Calculated properties

At the PW91 level, PtIrMo₆ (space group Pm-3, no. 200) shows a calculated bandgap energy of 0.00 eV.

According to GGA-PBE, Nb2WMo (space group Cmm2) (+1.6% uniaxial strain along [100], other dimensions held) has a calculated bandgap energy of 0.00 eV.

According to GGA-PBEsol, ZnAg₂O₄ (space group I4₁/a, no. 88) has a calculated bandgap energy of 0.84 eV.

According to HSE06@PBE, SnZn₄SiO₈ (space group I-4, no. 82) (constrained to the Zn₄GeSiO₈ lattice) has a calculated bandgap energy of 3.80 eV.